DFT results

[RPBE on r2SCAN geometries] (100)-oriented Si slab with a 2×1 reconstruction and every dimer atom singly terminated by F, one impact of a neutral 15 eV Ar atom, 0° incidence, targeted 0.1 Å from the center of the widest gap between the uppermost atoms, passing 1.89 Å from Si at −1.2 Å and 0.15 Å from Si at −2.5 Å relative to the top, 0 K slab (remark: not checked against measurements; one trajectory, not a mean): E(relaxed slab) + E(departed species at rest) − E(initial slab) − E(free projectile) = 5.14 eV